With HSE06 hybrid DFT, we obtain for As2SO6 [C2/c] an electron effective mass of 2.10 m₀.
With MVS, we obtain for BaCuF4 [P4/mbm, #127] an electron effective mass of 2.97 m₀.
With HLE16, we obtain for InGa3Al2N6 [P-4m2, #115] an electron effective mass of 0.27 m₀.
Calculations on MgHg2Se3 [Cmc2_1, #36] with DFT (PBEsol) (remark: doubtful: the gap is so narrow that the bands may be inverted) yield an electron effective mass of 0.03 m₀.
Calculations on ThSe2Cl2 [C2/m] with HSE06+D3(BJ) yield an electron effective mass of 0.38 m₀.
Calculations on Ga4Ge4TeS3 [Pm, #6] with r2SCAN+rVV10 yield an electron effective mass of 0.16 m₀.
With mBEEF, we obtain for PbSbO2I [P2_1/m, #11] an electron effective mass of 0.66 m₀.
Calculations on Mg3CdO4 [Pmm2, #25] with TASK yield an electron effective mass of 0.38 m₀.
With MS0, we obtain for CaIn2O4 [Fd-3m, #227] an electron effective mass of 0.31 m₀.
Calculations on ZrTi3S8 [R-3m, #166] with GFN1-xTB (tight binding) (remark: doubtful: the gap is so narrow that the bands may be inverted) yield an electron effective mass of 1.34 m₀.
Calculations on Ag2PbBr4 [C2/m] with HSE06 hybrid DFT yield an electron effective mass of 0.52 m₀.
With DFT-LDA, we obtain for CaTlInBrCl3 [Cm, #8] (remark: doubtful: it relaxed to a cell whose proportions differ from the given one's by over 8%) an electron effective mass of 0.60 m₀.
With revTPSS, we obtain for ScInAl2N4 [R3m, #160] an electron effective mass of 0.57 m₀.
With BEEF-vdW, we obtain for CdCu2SiSe4 [I-42m, #121] (remark: doubtful: the gap is so narrow that the bands may be inverted) an electron effective mass of 0.05 m₀.
Calculations on MgCd2Zn3Te6 [Pmm2, #25] with DFT (PBEsol) yield an electron effective mass of 0.09 m₀.
Calculations on CsKPdO2 [C2/m, #12] with TPSS yield an electron effective mass of 1.85 m₀.
Calculations on TlLiCu2Br4 [I222, #23] with HSEsol yield an electron effective mass of 0.54 m₀.
With DFT (PBEsol), we obtain for InAl3P2Sb2 [Cmm2, #35] an electron effective mass of 0.18 m₀.
With r2SCAN+D4, we obtain for MgHgZn2Se4 [I-42m, #121] an electron effective mass of 0.13 m₀.
Calculations on InSeF [C2/m, #12] with r2SCAN+D3(BJ) yield an electron effective mass of 0.25 m₀.
Calculations on H2AsPZrO6 [P3] with rVV10 yield an electron effective mass of 2.19 m₀.
With AM05, we obtain for Pb2Cd2S3Te [R3m, #160] an electron effective mass of 0.72 m₀.
Calculations on Ra3SrCa2Se3Te3 [Cm, #8] with DFT (PBEsol) (remark: doubtful) yield an electron effective mass of 0.38 m₀.
With vdW-DF3-opt2, we obtain for KLiWO4 [I-4] an electron effective mass of 2.18 m₀.
Calculations on In4Al3P6Bi [Cm, #8] with DFT-LDA yield an electron effective mass of 0.07 m₀.
With r2SCAN meta-GGA, we obtain for Mg4SbAs7 [P1, #1] an electron effective mass of 0.46 m₀.
Calculations on Na2HOBr [P21/m] with AM05 yield an electron effective mass of 0.36 m₀.
Calculations on MnAlSi [Pnma, #62] with HLE16 (remark: doubtful) yield an electron effective mass of 1.46 m₀.
Calculations on PbTi4O9 [C2, #5] with vdW-DF3-opt2 yield an electron effective mass of 3.31 m₀.
Calculations on CaGeF6 [R-3, #148] with HSE06 hybrid DFT yield an electron effective mass of 0.64 m₀.
With DFT (PBEsol), we obtain for hexagonal Na3P [P6_3/mmc, #194] an electron effective mass of 0.08 m₀.
Calculations on KBa2ReO6 [Fm-3m, #225] with vdW-DF-cx yield an electron effective mass of 0.86 m₀.